Relaxed structures from a DFT study of these cases:
- an As vacancy with added H near the interface of Al2O3 on cation-terminated In0.5Ga0.5As(001)
- an As vacancy near the interface of Al2O3 on cation-terminated In0.5Ga0.5As(001)

They can include metastable forms and reference structures, such as a clean host or a free molecule. Learned potentials proposed many of the starting structures, and made any amorphous part.

A periodic cell (Al58As47Ga28H3In28O98, charge +1, net moment 1 μB), relaxed in HSE06:
262
Lattice="11.849 0 0 0 11.7451 0 0.4268 0.5867 31.418" pbc="T T T"
In 6.492 5.65 0.02
In 0.488 0.118 0.064
Ga 9.074 3.151 0.084
O 7.861 10.592 0.135
Ga 2.655 3.323 0.241
In 11.417 6.61 0.272
In 6.136 0.058 0.478
Ga 2.907 9.167 0.825
Ga 8.962 9.275 0.845
As 4.391 4.736 1.529
As 7.648 1.816 1.663
As 10.256 4.712 1.66
As 1.683 1.675 1.832
As 1.541 7.475 1.822
As 7.524 7.465 1.754
As 10.555 10.777 1.875
As 4.423 10.614 2.006
In 0.045 3.22 3.122
In 5.932 3.267 3.085
Ga 9.03 0.368 3.219
Ga 3.104 6.088 3.185
Ga 8.887 6.074 3.244
In 5.998 8.959 3.291
In 0.084 9.118 3.313
Ga 3.013 0.341 3.393
As 1.687 4.637 4.633
As 7.641 10.537 4.623
As 4.474 1.791 4.72
As 10.32 1.835 4.721
As 7.525 4.627 4.7
As 4.343 7.584 4.741
As 10.307 7.574 4.678
As 1.686 10.543 4.797
In 6.05 0.24 6.131
Ga 3.042 3.213 6.149
In 0.099 6.126 6.116
Ga 8.964 9.074 6.132
In 11.894 0.304 6.165
Ga 8.927 3.224 6.188
In 5.983 6.13 6.174
Ga 3.031 9.073 6.23
As 1.674 1.752 7.629
As 4.396 4.658 7.645
As 10.335 4.683 7.622
As 7.587 7.623 7.623
As 4.436 10.549 7.638
As 10.315 10.544 7.623
As 7.598 1.719 7.654
As 1.648 7.592 7.657
Ga 3.05 0.275 9.07
Ga 8.972 0.258 9.112
In 5.992 3.188 9.106
In 11.906 3.196 9.1
Ga 3.028 6.115 9.087
Ga 8.973 6.157 9.07
In 5.998 9.07 9.116
In 11.892 9.077 9.099
As 7.619 4.67 10.546
As 1.648 10.579 10.535
As 4.4 1.72 10.586
As 10.348 1.717 10.604
As 1.655 4.672 10.574
As 4.405 7.551 10.563
As 10.333 7.581 10.586
As 7.592 10.542 10.581
Ga 2.994 9.053 11.917
Ga 2.987 3.172 12.006
Ga 8.991 3.229 12.034
In 6.039 6.114 12.038
Ga 8.944 9.048 12.014
In 6.039 0.296 12.054
In 11.973 0.293 12.101
In 11.92 6.105 12.072
As 4.367 10.48 13.358
As 7.603 1.826 13.521
As 4.416 4.575 13.504
As 7.618 7.567 13.531
As 1.594 7.701 13.519
As 10.349 10.486 13.452
As 1.671 1.824 13.62
As 10.364 4.641 13.583
Ga 3.309 6.396 14.619
Ga 9.045 0.3 14.826
Ga 3.028 11.892 14.83
In 5.961 9.094 14.855
Ga 9.049 6.159 15.047
In 5.994 3.212 15.116
In 11.688 8.973 15.123
In 11.905 3.25 15.216
As 7.619 10.603 16.164
As 4.674 1.257 16.32
As 1.556 10.588 16.305
H 1.02 4.383 16.4
As 4.484 7.509 16.412
As 10.366 1.556 16.524
As 7.714 4.561 16.535
As 10.43 7.333 16.733
Ga 2.861 8.957 17.534
Ga 8.83 9.006 17.503
In 6.489 6.438 17.798
Ga 8.925 2.842 18.036
In 1.828 5.581 17.971
In 0.367 0.409 18.059
In 6.487 11.928 18.095
Ga 3.46 1.887 18.213
O 1.537 7.703 18.151
O 7.341 8.206 18.406
O 1.648 2.029 18.613
O 7.906 1.506 18.949
O 3.363 9.887 18.95
O 4.402 3.259 19.024
H 9.688 3.733 19.049
O 8.769 10.184 19.076
O 3.417 5.933 19.478
O 4.079 0.809 19.65
O 0.875 4.617 19.669
Al 0.85 8.223 19.654
O 5.95 10.544 19.717
Al 4.671 4.761 19.818
O 6.089 5.828 19.781
O 11.3 9.227 19.805
Al 7.28 9.353 19.777
O 11.671 11.686 19.991
Al 1.226 2.93 20.081
Al 10.165 10.652 20.137
Al 4.145 10.83 20.118
O 11.81 7.025 20.635
Al 4.437 2.253 20.747
Al 8.034 1.467 20.778
O 11.522 2.509 20.791
O 2.231 8.278 20.802
O 6.306 2.184 20.948
Al 3.137 6.814 20.97
O 9.606 0.522 21.109
O 2.65 2.935 21.138
Al 0.488 5.484 21.158
O 7.179 8.246 21.198
Al 6.235 6.715 21.349
O 4.809 4.025 21.431
Al 10.895 8.398 21.443
O 8.595 3.103 21.502
O 9.509 9.623 21.466
Al 11.461 0.842 21.632
O 3.241 10.594 21.736
Al 10.331 3.274 21.917
O 2.15 5.647 21.916
O 4.581 6.932 21.928
Al 6.782 3.677 21.951
O 7.402 11.927 21.965
O 4.369 1.114 22.227
O 10.974 4.919 22.15
Al 2.157 9.247 22.317
O 1.29 0.922 22.38
O 6.972 5.45 22.351
Al 3.072 4.112 22.467
O 9.825 7.415 22.488
Al 8.428 8.599 22.545
O 0.337 9.1 22.488
Al 6.047 1.058 22.68
Al 9.022 11.488 22.822
Al 2.885 12.028 22.852
O 10.894 11.454 23.018
O 11.055 2.33 23.226
O 6.57 2.689 23.392
Al 10.303 6.024 23.44
O 2.863 8.102 23.524
O 1.618 3.775 23.61
O 4.165 4.79 23.703
O 8.552 9.984 23.717
Al 1.091 2.067 23.781
Al 3.8 6.585 23.82
Al 11.861 10.267 23.807
O 7.575 7.713 23.861
O 8.894 1.181 23.956
Al 7.319 6.002 24.039
O 1.858 10.378 23.976
O 8.983 5.191 24.222
O 6.24 0.46 24.423
O 2.825 1.297 24.355
O 11.753 6.373 24.403
Al 7.397 1.776 24.631
Al 1.185 5.134 24.73
O 5.268 6.839 24.737
Al 10.349 1.71 24.908
Al 2.426 8.992 24.999
Al 8.18 8.96 25.136
O 12.123 1.476 25.223
Al 5.065 4.691 25.241
O 6.826 4.816 25.238
O 2.626 5.988 25.228
O 11.056 9.592 25.214
O 6.375 9.57 25.428
O 9.484 7.601 25.555
Al 8.571 4.169 25.715
Al 11.413 7.801 25.676
O 10.276 3.394 25.773
Al 3.717 1.495 25.888
Al 5.411 8.181 25.903
Al 6.114 11.245 25.908
O 4.641 3.064 25.96
O 7.876 2.552 26.074
O 1.269 8.347 26.132
O 3.736 8.801 26.133
O 9.777 0.535 26.291
O 1.054 4.343 26.31
O 4.609 11.854 26.56
O 8.623 9.737 26.705
Al 10.315 10.539 26.691
Al 0.761 1.085 26.839
O 4.541 5.393 26.889
Al 2.635 5.146 27.014
O 11.165 6.611 27.036
O 12.116 11.211 27.047
O 2.415 1.524 27.123
Al 11.441 3.701 27.097
Al 9.399 6.689 27.058
O 6.612 7.491 27.069
O 8.75 5.079 27.25
O 6.977 12.095 27.241
Al 8.493 1.319 27.394
Al 2.618 8.15 27.529
Al 4.864 3.703 27.727
O 11.572 2.104 27.868
O 1.94 6.512 27.951
Al 7.664 8.867 28.041
Al 5.622 6.362 28.104
O 3.115 3.854 28.201
O 10.852 9.484 28.203
O 4.199 7.622 28.317
O 6.28 4.65 28.447
Al 12.136 6.25 28.434
O 6.099 9.724 28.444
Al 5.434 12.175 28.375
O 4.922 2.146 28.481
O 8.802 2.715 28.535
O 8.888 7.494 28.473
O 1.99 9.57 28.635
Al 0.391 10.448 28.6
Al 8.018 4.259 28.717
O 11.776 4.537 28.682
Al 3.092 1.998 28.76
O 9.253 12.104 28.853
O 3.733 11.945 29.149
Al 10.605 1.427 29.237
Al 5.201 8.586 29.399
Al 10.02 8.508 29.457
O 8.475 9.542 29.511
O 6.152 7.118 29.743
O 11.471 7.223 29.674
Al 3.044 10.504 29.733
O 11.787 11.797 29.71
Al 8.079 11.191 29.789
O 1.726 2.165 29.915
O 6.524 12.062 29.85
Al 0.641 3.567 30.023
O 8.302 4.775 30.44
O 10.892 2.711 30.559
O 4.176 9.388 30.55
H 4.126 3.27 30.683
O 1.489 4.67 31.078
O 10.447 8.801 31.189
O 2.147 10.787 31.216

A periodic cell (Al58As47Ga28H3In28O98, charge +1, net moment 1 μB), relaxed in HSE06:
262
Lattice="11.849 0 0 0 11.7451 0 0.4268 0.5867 31.418" pbc="T T T"
In 6.496 5.653 0.019
In 0.494 0.117 0.069
Ga 9.074 3.149 0.079
O 7.863 10.594 0.138
Ga 2.66 3.324 0.242
In 11.418 6.61 0.272
In 6.136 0.058 0.478
Ga 2.91 9.166 0.828
Ga 8.963 9.276 0.845
As 4.395 4.739 1.524
As 7.649 1.817 1.659
As 10.255 4.712 1.655
As 1.688 1.676 1.832
As 1.543 7.475 1.82
As 7.526 7.466 1.752
As 10.557 10.778 1.873
As 4.424 10.616 2.006
In 0.046 3.222 3.113
In 5.934 3.268 3.079
Ga 9.031 0.37 3.212
Ga 3.106 6.089 3.179
Ga 8.889 6.074 3.239
In 5.999 8.96 3.286
In 0.086 9.119 3.308
Ga 3.015 0.343 3.393
As 1.69 4.637 4.622
As 7.644 10.538 4.613
As 4.477 1.794 4.714
As 10.322 1.836 4.712
As 7.527 4.628 4.694
As 4.344 7.585 4.734
As 10.309 7.573 4.67
As 1.687 10.544 4.792
In 6.053 0.239 6.119
Ga 3.043 3.217 6.138
In 0.104 6.126 6.104
Ga 8.965 9.073 6.121
In 11.895 0.306 6.155
Ga 8.931 3.224 6.178
In 5.985 6.132 6.165
Ga 3.034 9.075 6.222
As 7.601 1.717 7.641
As 1.674 1.756 7.615
As 4.396 4.662 7.632
As 10.341 4.683 7.608
As 1.653 7.59 7.643
As 7.588 7.625 7.612
As 10.315 10.543 7.61
As 4.44 10.55 7.625
Ga 3.052 0.28 9.05
Ga 8.969 0.251 9.098
In 5.992 3.187 9.084
In 11.911 3.201 9.087
Ga 3.036 6.122 9.079
Ga 8.977 6.155 9.052
In 5.996 9.068 9.106
In 11.891 9.07 9.079
As 7.605 4.683 10.52
As 1.665 10.561 10.503
As 4.406 1.72 10.566
As 10.349 1.716 10.584
As 1.658 4.676 10.559
As 4.409 7.556 10.557
As 10.332 7.579 10.57
As 7.592 10.537 10.571
Ga 2.988 9.041 11.922
In 11.971 0.249 12.044
In 6.038 0.295 12.039
Ga 3.046 3.221 11.981
Ga 8.957 3.222 11.982
In 6.031 6.114 12.041
Ga 8.945 9.041 12.005
In 11.964 6.153 12.054
As 4.375 10.481 13.343
As 10.345 10.486 13.443
As 1.738 1.772 13.547
As 7.601 1.825 13.51
As 4.416 4.621 13.494
As 10.322 4.692 13.513
As 7.63 7.559 13.525
As 1.633 7.703 13.517
In 11.633 2.899 14.829
Ga 3.067 6.184 14.819
In 5.941 9.06 14.837
Ga 9.002 12.006 14.818
Ga 3.046 11.851 14.858
In 5.967 3.22 15.071
Ga 9.024 6.151 15.085
In 11.699 8.943 15.074
H 2.119 5.377 15.923
As 7.594 10.576 16.163
As 4.666 1.272 16.324
As 1.549 10.56 16.296
As 4.477 7.522 16.36
As 7.662 4.565 16.539
As 10.33 1.501 16.569
As 10.447 7.33 16.725
Ga 2.894 8.948 17.541
Ga 8.836 8.998 17.506
In 6.422 6.471 17.786
Ga 8.884 2.881 18.03
In 1.744 5.59 18.049
In 0.417 0.382 18.072
In 6.479 11.931 18.09
Ga 3.457 1.905 18.223
O 1.551 7.719 18.169
O 7.356 8.197 18.413
O 1.644 2.034 18.633
O 7.902 1.514 18.943
O 4.404 3.271 19.031
H 9.691 3.738 19.037
O 3.303 9.939 18.951
O 8.768 10.188 19.072
O 3.395 5.935 19.493
O 4.088 0.823 19.654
Al 0.868 8.246 19.671
O 5.937 10.534 19.704
O 0.841 4.604 19.752
Al 4.661 4.773 19.826
O 6.075 5.843 19.78
O 11.302 9.229 19.809
Al 7.28 9.352 19.774
O 11.668 11.687 19.99
Al 1.216 2.921 20.116
Al 10.161 10.651 20.136
Al 4.137 10.842 20.119
O 11.833 7.038 20.657
Al 8.034 1.472 20.778
Al 4.442 2.265 20.753
O 11.508 2.495 20.812
O 2.249 8.294 20.817
O 6.31 2.195 20.95
Al 3.136 6.82 20.987
O 9.601 0.517 21.109
O 2.654 2.934 21.154
Al 0.485 5.499 21.218
O 7.177 8.252 21.201
O 4.807 4.034 21.438
Al 6.235 6.719 21.351
O 8.597 3.106 21.507
Al 10.899 8.404 21.451
O 9.508 9.624 21.465
Al 11.455 0.835 21.635
O 3.244 10.608 21.745
Al 10.33 3.278 21.936
O 4.584 6.933 21.938
Al 6.786 3.683 21.958
O 2.158 5.662 21.953
O 7.398 11.932 21.964
O 4.372 1.126 22.232
O 10.962 4.926 22.184
Al 2.164 9.259 22.332
O 1.285 0.925 22.386
O 6.971 5.456 22.357
Al 3.074 4.112 22.479
O 9.828 7.424 22.497
Al 8.427 8.602 22.546
O 0.342 9.112 22.492
Al 6.048 1.063 22.685
Al 9.019 11.491 22.823
Al 2.888 12.043 22.853
O 10.891 11.456 23.022
O 11.052 2.338 23.247
O 6.572 2.692 23.396
Al 10.287 6.039 23.467
O 2.871 8.108 23.535
O 1.613 3.778 23.616
O 4.167 4.786 23.715
O 8.552 9.989 23.718
Al 1.082 2.07 23.789
Al 3.802 6.584 23.825
Al 11.863 10.273 23.815
O 7.578 7.719 23.866
O 8.893 1.181 23.96
O 1.859 10.381 23.988
Al 7.294 6.012 24.053
O 8.967 5.202 24.239
O 6.24 0.463 24.426
O 2.823 1.303 24.36
O 11.753 6.381 24.411
Al 7.397 1.778 24.636
Al 1.182 5.139 24.735
O 5.28 6.843 24.731
Al 10.346 1.714 24.918
Al 2.429 8.994 25.009
Al 8.183 8.964 25.137
O 12.121 1.474 25.232
Al 5.061 4.673 25.249
O 6.817 4.813 25.249
O 2.625 5.99 25.233
O 11.057 9.596 25.219
O 6.377 9.574 25.43
O 9.489 7.604 25.556
Al 8.564 4.172 25.723
Al 11.415 7.806 25.685
O 10.272 3.398 25.784
Al 3.714 1.49 25.894
Al 5.416 8.183 25.901
Al 6.115 11.247 25.911
O 4.64 3.055 25.97
O 7.874 2.553 26.078
O 1.271 8.35 26.142
O 3.74 8.796 26.141
O 9.774 0.538 26.298
O 1.052 4.345 26.314
O 4.608 11.851 26.564
O 8.624 9.738 26.707
Al 10.314 10.542 26.696
Al 0.761 1.084 26.845
O 4.538 5.39 26.89
Al 2.633 5.145 27.018
O 11.164 6.611 27.04
O 2.414 1.521 27.129
Al 11.44 3.702 27.103
Al 9.399 6.691 27.059
O 6.61 7.491 27.069
O 12.116 11.21 27.053
O 6.977 12.096 27.246
O 8.743 5.084 27.256
Al 8.491 1.323 27.402
Al 2.62 8.146 27.536
Al 4.861 3.702 27.736
O 11.571 2.103 27.874
O 1.939 6.509 27.955
Al 7.663 8.869 28.043
Al 5.619 6.363 28.106
O 3.112 3.852 28.206
O 10.852 9.483 28.205
O 4.198 7.617 28.328
Al 12.135 6.248 28.438
O 6.096 9.725 28.444
Al 5.435 12.173 28.379
O 4.922 2.144 28.488
O 8.785 2.718 28.541
O 6.273 4.653 28.455
O 8.887 7.497 28.473
O 1.992 9.567 28.641
Al 0.394 10.443 28.603
Al 8.011 4.263 28.721
O 11.776 4.537 28.688
Al 3.092 1.995 28.766
O 9.257 12.108 28.859
Al 10.617 1.416 29.245
O 3.733 11.943 29.153
Al 5.203 8.586 29.402
Al 10.019 8.508 29.458
O 8.475 9.544 29.512
O 6.159 7.122 29.742
O 11.47 7.223 29.675
Al 3.045 10.501 29.737
O 11.792 11.79 29.715
Al 8.082 11.193 29.793
O 1.725 2.162 29.918
O 6.525 12.059 29.853
Al 0.643 3.566 30.027
O 8.301 4.779 30.443
O 10.894 2.707 30.56
O 4.18 9.388 30.554
H 4.128 3.266 30.684
O 1.492 4.669 31.081
O 10.448 8.802 31.19
O 2.149 10.785 31.221

A periodic cell (Al58As47Ga28H3In28O98), relaxed in HSE06:
262
Lattice="11.849 0 0 0 11.7451 0 0.4268 0.5867 31.418" pbc="T T T"
In 6.485 5.648 0.025
In 0.483 0.123 0.064
Ga 9.072 3.153 0.085
O 7.853 10.588 0.128
Ga 2.653 3.323 0.251
In 11.411 6.606 0.272
In 6.132 0.054 0.477
Ga 2.899 9.168 0.823
Ga 8.952 9.271 0.844
As 4.384 4.73 1.542
As 7.643 1.812 1.666
As 10.248 4.71 1.664
As 1.672 1.673 1.836
As 1.534 7.475 1.824
As 7.515 7.462 1.759
As 10.545 10.77 1.878
As 4.416 10.61 2.008
In 11.878 3.211 3.138
In 5.922 3.255 3.102
Ga 9.018 0.355 3.232
Ga 3.087 6.081 3.201
Ga 8.874 6.067 3.256
In 5.984 8.951 3.304
In 0.069 9.108 3.327
Ga 2.999 0.331 3.402
As 1.669 4.625 4.65
As 7.625 10.526 4.639
As 4.457 1.776 4.733
As 10.306 1.821 4.735
As 7.513 4.618 4.713
As 10.292 7.56 4.691
As 4.33 7.575 4.754
As 1.672 10.532 4.809
In 11.923 6.107 6.147
In 6.025 0.219 6.158
In 11.88 0.289 6.191
Ga 3.021 3.192 6.174
Ga 8.911 3.208 6.21
In 5.964 6.114 6.198
Ga 8.943 9.054 6.156
Ga 3.012 9.058 6.254
As 7.566 7.603 7.65
As 10.3 10.52 7.638
As 1.656 1.728 7.662
As 7.572 1.705 7.67
As 4.37 4.642 7.66
As 10.31 4.661 7.653
As 1.632 7.571 7.673
As 4.413 10.529 7.67
Ga 3.022 0.243 9.129
Ga 8.95 0.235 9.125
In 5.961 3.172 9.132
In 11.895 3.182 9.14
Ga 3.001 6.089 9.126
Ga 8.938 6.126 9.118
In 11.875 9.05 9.127
In 5.963 9.034 9.158
As 4.364 1.726 10.621
As 10.322 1.69 10.612
As 1.635 4.656 10.62
As 7.547 4.664 10.591
As 4.374 7.513 10.608
As 10.333 7.539 10.609
As 1.637 10.51 10.587
As 7.571 10.516 10.588
Ga 8.945 3.206 12.029
Ga 2.948 8.951 12.025
Ga 8.928 9.008 12.014
In 6.008 0.278 12.053
In 11.95 0.254 12.107
Ga 2.979 3.186 12.098
In 5.942 6.064 12.15
In 11.922 6.095 12.154
As 10.327 10.445 13.448
As 4.344 10.464 13.353
As 7.58 1.792 13.521
As 7.607 7.538 13.531
As 1.62 1.794 13.627
As 10.312 4.596 13.572
As 4.303 4.612 13.666
As 1.633 7.567 13.676
In 5.971 9.102 14.825
Ga 3.001 11.874 14.825
Ga 9.015 11.993 14.815
In 5.969 3.193 15.099
Ga 9.031 6.124 15.063
In 11.688 8.922 15.094
In 11.785 3.15 15.203
Ga 3.037 6.127 15.213
As 7.619 10.567 16.166
As 4.676 1.221 16.305
As 1.543 10.561 16.279
H 0.691 4.16 16.433
As 4.57 7.622 16.413
As 10.307 1.453 16.525
As 7.678 4.543 16.545
As 10.434 7.308 16.732
Ga 2.904 8.993 17.539
Ga 8.854 8.992 17.505
In 1.933 5.631 17.776
In 6.475 6.467 17.786
In 0.393 0.39 18.033
Ga 8.914 2.821 17.998
O 1.577 7.74 18.138
In 6.49 11.912 18.074
Ga 3.486 1.88 18.194
O 7.398 8.186 18.44
O 1.674 2.01 18.588
O 7.89 1.499 18.943
O 4.419 3.264 19.009
H 9.71 3.682 19.015
O 3.262 9.982 18.965
O 8.779 10.201 19.077
O 3.457 5.954 19.433
O 0.939 4.651 19.564
Al 0.878 8.248 19.627
O 4.113 0.826 19.652
O 5.937 10.519 19.702
Al 4.692 4.773 19.788
O 6.119 5.829 19.781
O 11.318 9.247 19.794
Al 7.295 9.359 19.773
Al 1.254 2.966 20.015
O 11.686 11.702 19.979
Al 10.181 10.669 20.121
Al 4.146 10.85 20.116
O 11.83 7.048 20.608
Al 4.448 2.275 20.73
Al 8.048 1.479 20.76
O 11.563 2.536 20.765
O 2.253 8.288 20.795
O 6.32 2.197 20.949
Al 3.158 6.819 20.923
O 9.626 0.547 21.1
O 2.659 2.953 21.11
Al 0.517 5.491 21.063
O 7.192 8.263 21.206
Al 6.248 6.727 21.335
O 4.823 4.043 21.412
Al 10.918 8.413 21.422
O 8.614 3.12 21.481
O 9.533 9.647 21.467
Al 11.489 0.86 21.603
O 3.264 10.609 21.748
Al 10.357 3.289 21.878
Al 6.799 3.695 21.931
O 2.164 5.653 21.868
O 4.589 6.947 21.914
O 7.418 11.94 21.952
O 11.009 4.935 22.091
O 4.381 1.144 22.224
O 6.995 5.465 22.339
Al 2.175 9.256 22.305
O 1.308 0.936 22.373
Al 3.085 4.131 22.436
O 9.845 7.428 22.471
Al 8.448 8.614 22.536
O 0.355 9.115 22.478
Al 6.064 1.084 22.657
Al 9.044 11.5 22.801
Al 2.904 12.05 22.844
O 10.914 11.478 23.01
O 11.072 2.358 23.206
O 6.594 2.713 23.379
Al 10.344 6.023 23.39
O 2.874 8.117 23.521
O 1.639 3.792 23.596
O 4.176 4.811 23.681
O 8.566 10 23.711
Al 1.104 2.087 23.762
Al 3.815 6.605 23.788
Al 11.876 10.282 23.794
O 8.911 1.193 23.942
O 7.592 7.725 23.857
Al 7.377 6.008 24.012
O 1.865 10.392 23.979
O 9.026 5.198 24.197
O 2.838 1.315 24.35
O 6.255 0.481 24.408
O 11.768 6.381 24.388
Al 7.415 1.793 24.612
Al 1.203 5.145 24.714
O 5.261 6.853 24.74
Al 10.366 1.725 24.885
Al 2.434 9.006 24.993
Al 8.192 8.974 25.127
O 12.137 1.496 25.208
Al 5.082 4.741 25.222
O 6.854 4.847 25.221
O 2.64 5.998 25.22
O 11.068 9.604 25.202
O 6.382 9.587 25.422
O 9.493 7.619 25.555
Al 8.593 4.183 25.701
Al 11.421 7.809 25.661
O 10.29 3.404 25.764
Al 3.732 1.524 25.875
O 4.656 3.098 25.943
Al 5.417 8.197 25.896
Al 6.125 11.267 25.891
O 7.888 2.568 26.059
O 1.277 8.357 26.126
O 3.743 8.822 26.132
O 9.791 0.549 26.279
O 1.065 4.358 26.298
O 4.623 11.88 26.548
O 8.633 9.753 26.697
Al 10.327 10.551 26.677
Al 0.775 1.101 26.822
O 4.555 5.417 26.885
Al 2.647 5.164 26.998
O 11.177 6.621 27.027
O 12.129 11.226 27.037
O 2.427 1.544 27.111
Al 11.456 3.713 27.086
Al 9.412 6.703 27.052
O 6.617 7.511 27.067
O 8.765 5.091 27.239
O 6.988 12.109 27.232
Al 8.506 1.332 27.379
Al 2.627 8.166 27.522
Al 4.876 3.723 27.708
O 11.584 2.115 27.857
O 1.951 6.525 27.943
Al 7.674 8.883 28.032
Al 5.631 6.379 28.101
O 3.127 3.873 28.188
O 10.864 9.497 28.195
O 4.207 7.64 28.316
O 6.293 4.665 28.436
Al 12.148 6.261 28.426
Al 5.444 12.196 28.364
O 4.931 2.166 28.466
O 8.815 2.728 28.52
O 8.897 7.505 28.467
O 6.112 9.738 28.451
O 2 9.588 28.629
Al 0.402 10.464 28.59
Al 3.1 2.019 28.75
Al 8.03 4.271 28.707
O 11.788 4.548 28.674
O 9.259 12.119 28.846
O 3.743 11.961 29.141
Al 10.612 1.44 29.225
Al 10.03 8.52 29.449
Al 5.21 8.598 29.4
O 8.49 9.558 29.497
O 6.154 7.125 29.745
O 11.482 7.233 29.668
Al 3.054 10.521 29.729
O 11.792 11.809 29.703
Al 8.083 11.204 29.78
O 6.531 12.082 29.843
O 1.732 2.176 29.903
Al 0.646 3.576 30.018
O 8.304 4.777 30.435
O 4.181 9.401 30.549
O 10.896 2.719 30.55
H 4.12 3.268 30.687
O 1.491 4.675 31.079
O 10.44 8.798 31.187
O 2.15 10.797 31.209
